Computed values

Q: What does AMSET without the carriers' screening of phonons (r²SCAN's bands fitted to HSE06's, with spin-orbit coupling) give for low-pressure Mg3BN3?
A: The AMSET-calculated hole mobility μ_h at 900 K is 1 cm2/V·s, the (S²σ)_max for hole doping (AMSET, T = 900 K) is 4.3 μW/(cm K²), the S (AMSET, p = 10¹⁹ cm⁻³, T = 900 K) is 613 μV/K, the ZT_max (p-type, T = 900 K, κ_ph assumed) is 0.34, the AMSET hole mobility along the second-best axis at 900 K is 1 cm2/V·s and the polar optical phonon scattering rate of holes in the pure crystal at 900 K is 886.7 per ps.

Task: estimate the AMSET without the carriers' screening of phonons (r²SCAN's bands fitted to HSE06's, with spin-orbit coupling) result for rhombohedral PbGeO3 (R-3).
Answer: AMSET-calculated hole mobility μ_h at 900 K 4 cm2/V·s, (S²σ)_max for hole doping (AMSET, T = 900 K) 5.7 μW/(cm K²), S (AMSET, p = 10¹⁹ cm⁻³, T = 900 K) 405 μV/K, ZT_max (p-type, T = 900 K, κ_ph assumed) 0.29, AMSET hole mobility along the second-best axis at 900 K 4 cm2/V·s and polar optical phonon scattering rate of holes in the pure crystal at 900 K 448.9 per ps

Q: What does AMSET without the carriers' screening of phonons (r²SCAN's bands fitted to HSE06's, with spin-orbit coupling) give for GeSiO3 (R-3)?
A: The AMSET-calculated hole mobility μ_h at 900 K is 11 cm2/V·s, the (S²σ)_max for hole doping (AMSET, T = 900 K) is 2.8 μW/(cm K²), the S (AMSET, p = 10¹⁹ cm⁻³, T = 900 K) is 312 μV/K, the ZT_max (p-type, T = 900 K, κ_ph assumed) is 0.21, the AMSET hole mobility along the second-best axis at 900 K is 10 cm2/V·s and the polar optical phonon scattering rate of holes in the pure crystal at 900 K is 281.4 per ps.

Q: What does AMSET, without screening, in r²SCAN with spin-orbit coupling give for tetragonal MgHgSi2P4 (I-4) (temperature: 900, carriers: holes, doping: 19)?
A: The AMSET-calculated hole mobility μ_h at 900 K is 7 cm2/V·s, the S (AMSET, p = 10¹⁹ cm⁻³, T = 900 K) is 591 μV/K and the (S²σ)_max for hole doping (AMSET, T = 900 K) is 27.6 μW/(cm K²).

Task: estimate the AMSET without the carriers' screening of phonons (r²SCAN's bands fitted to HSE06's, with spin-orbit coupling) result for hexagonal Sr3(BO3)As (P6_3/mmc).
Answer: AMSET-calculated hole mobility μ_h at 900 K 1 cm2/V·s, (S²σ)_max for hole doping (AMSET, T = 900 K) 3.2 μW/(cm K²), S (AMSET, p = 10¹⁹ cm⁻³, T = 900 K) 557 μV/K, ZT_max (p-type, T = 900 K, κ_ph assumed) 0.27, AMSET hole mobility along the second-best axis at 900 K 0.0 cm2/V·s and polar optical phonon scattering rate of holes in the pure crystal at 900 K 980.7 per ps

Task: estimate the AMSET without the carriers' screening of phonons (r²SCAN's bands fitted to HSE06's, with spin-orbit coupling) result for tetragonal Na2ZnSiTe4 (I-42m).
Answer: AMSET-calculated hole mobility μ_h at 900 K 5 cm2/V·s, (S²σ)_max for hole doping (AMSET, T = 900 K) 10.6 μW/(cm K²), S (AMSET, p = 10¹⁹ cm⁻³, T = 900 K) 502 μV/K, ZT_max (p-type, T = 900 K, κ_ph assumed) 0.68, AMSET hole mobility along the second-best axis at 900 K 5 cm2/V·s and polar optical phonon scattering rate of holes in the pure crystal at 900 K 408.0 per ps

Task: estimate the AMSET without the carriers' screening of phonons (r²SCAN's bands fitted to HSE06's, with spin-orbit coupling) result for tetragonal CuZn2GaTe4 (I-42m).
Answer: AMSET-calculated hole mobility μ_h at 900 K 40 cm2/V·s, (S²σ)_max for hole doping (AMSET, T = 900 K) 26.1 μW/(cm K²), S (AMSET, p = 10¹⁹ cm⁻³, T = 900 K) 410 μV/K, ZT_max (p-type, T = 900 K, κ_ph assumed) 1.19, AMSET hole mobility along the second-best axis at 900 K 39 cm2/V·s and polar optical phonon scattering rate of holes in the pure crystal at 900 K 77.8 per ps

Task: estimate the AMSET without the carriers' screening of phonons (r²SCAN's bands fitted to HSE06's, with spin-orbit coupling) result for orthorhombic CdZn2Te3 (Imm2) (temperature: 900, bands: hse06, carriers: holes, doping: 19).
Answer: AMSET-calculated hole mobility μ_h at 900 K 20 cm2/V·s, AMSET hole mobility along the second-best axis at 900 K 19 cm2/V·s, POP share of the total hole scattering rate at 900 K (pure crystal) 92 %, polar optical phonon scattering rate of holes in the pure crystal at 900 K 147.0 per ps, hole mobility at p = 10¹⁹ cm⁻³ and 900 K (AMSET) 18 cm2/V·s and AMSET-predicted p-type electrical conductivity at a carrier density of 10¹⁹ cm⁻³ and T = 900 K 28 S/cm

Q: What does AMSET without the carriers' screening of phonons (r²SCAN's bands fitted to HSE06's, with spin-orbit coupling) give for ScSbS3 (P21/m)?
A: The AMSET-calculated hole mobility μ_h at 900 K is 5 cm2/V·s, the (S²σ)_max for hole doping (AMSET, T = 900 K) is 6.2 μW/(cm K²), the S (AMSET, p = 10¹⁹ cm⁻³, T = 900 K) is 442 μV/K, the ZT_max (p-type, T = 900 K, κ_ph assumed) is 0.44, the AMSET hole mobility along the second-best axis at 900 K is 6 cm2/V·s and the polar optical phonon scattering rate of holes in the pure crystal at 900 K is 330.0 per ps.

Task: estimate the AMSET without the carriers' screening of phonons (r²SCAN's bands fitted to HSE06's, with spin-orbit coupling) result for BaSnS3 (Pnma).
Answer: AMSET-calculated hole mobility μ_h at 900 K 2 cm2/V·s, (S²σ)_max for hole doping (AMSET, T = 900 K) 5.1 μW/(cm K²), S (AMSET, p = 10¹⁹ cm⁻³, T = 900 K) 520 μV/K, ZT_max (p-type, T = 900 K, κ_ph assumed) 0.38, AMSET hole mobility along the second-best axis at 900 K 2 cm2/V·s and polar optical phonon scattering rate of holes in the pure crystal at 900 K 644.9 per ps

Task: estimate the AMSET without the carriers' screening of phonons (r²SCAN's bands fitted to HSE06's, with spin-orbit coupling) result for wolframite-type MgWO4 (P2/c).
Answer: AMSET-calculated hole mobility μ_h at 900 K 0.0 cm2/V·s, (S²σ)_max for hole doping (AMSET, T = 900 K) 2.6 μW/(cm K²), S (AMSET, p = 10¹⁹ cm⁻³, T = 900 K) 642 μV/K, ZT_max (p-type, T = 900 K, κ_ph assumed) 0.23, AMSET hole mobility along the second-best axis at 900 K 0.0 cm2/V·s and polar optical phonon scattering rate of holes in the pure crystal at 900 K 980.3 per ps

Task: estimate the AMSET without the carriers' screening of phonons (r²SCAN's bands fitted to HSE06's, with spin-orbit coupling) result for MgSnP2 (I-42d).
Answer: AMSET-calculated hole mobility μ_h at 900 K 15 cm2/V·s, (S²σ)_max for hole doping (AMSET, T = 900 K) 30.3 μW/(cm K²), S (AMSET, p = 10¹⁹ cm⁻³, T = 900 K) 511 μV/K, ZT_max (p-type, T = 900 K, κ_ph assumed) 1.38, AMSET hole mobility along the second-best axis at 900 K 15 cm2/V·s and polar optical phonon scattering rate of holes in the pure crystal at 900 K 127.5 per ps

Q: What does AMSET without the carriers' screening of phonons (r²SCAN's bands fitted to HSE06's, with spin-orbit coupling) give for orthorhombic K2Mg3SiP4 (C222)?
A: The AMSET-calculated hole mobility μ_h at 900 K is 3 cm2/V·s, the (S²σ)_max for hole doping (AMSET, T = 900 K) is 4.7 μW/(cm K²), the S (AMSET, p = 10¹⁹ cm⁻³, T = 900 K) is 482 μV/K, the ZT_max (p-type, T = 900 K, κ_ph assumed) is 0.36, the AMSET hole mobility along the second-best axis at 900 K is 3 cm2/V·s and the polar optical phonon scattering rate of holes in the pure crystal at 900 K is 631.1 per ps.

Task: estimate the AMSET without the carriers' screening of phonons (r²SCAN's bands fitted to HSE06's, with spin-orbit coupling) result for trigonal Na2PtC2 (P-3m1).
Answer: AMSET-calculated hole mobility μ_h at 900 K 11 cm2/V·s, (S²σ)_max for hole doping (AMSET, T = 900 K) 42.2 μW/(cm K²), S (AMSET, p = 10¹⁹ cm⁻³, T = 900 K) 269 μV/K, ZT_max (p-type, T = 900 K, κ_ph assumed) 1.68, AMSET hole mobility along the second-best axis at 900 K 0.0 cm2/V·s and polar optical phonon scattering rate of holes in the pure crystal at 900 K 258.2 per ps

Q: What does AMSET without the carriers' screening of phonons (r²SCAN's bands fitted to HSE06's, with spin-orbit coupling) give for tetragonal Bi2O2Se (I4/mmm)?
A: The AMSET-calculated hole mobility μ_h at 900 K is 3 cm2/V·s, the (S²σ)_max for hole doping (AMSET, T = 900 K) is 18.9 μW/(cm K²), the S (AMSET, p = 10¹⁹ cm⁻³, T = 900 K) is 546 μV/K, the ZT_max (p-type, T = 900 K, κ_ph assumed) is 0.97, the AMSET hole mobility along the second-best axis at 900 K is 4 cm2/V·s and the polar optical phonon scattering rate of holes in the pure crystal at 900 K is 631.4 per ps.

Q: What does AMSET without the carriers' screening of phonons (r²SCAN's bands fitted to HSE06's, with spin-orbit coupling) give for monoclinic CdBe2Se3 (Cc)?
A: The AMSET-calculated hole mobility μ_h at 900 K is 7 cm2/V·s, the (S²σ)_max for hole doping (AMSET, T = 900 K) is 9.3 μW/(cm K²), the S (AMSET, p = 10¹⁹ cm⁻³, T = 900 K) is 469 μV/K, the ZT_max (p-type, T = 900 K, κ_ph assumed) is 0.60, the AMSET hole mobility along the second-best axis at 900 K is 6 cm2/V·s and the polar optical phonon scattering rate of holes in the pure crystal at 900 K is 265.3 per ps.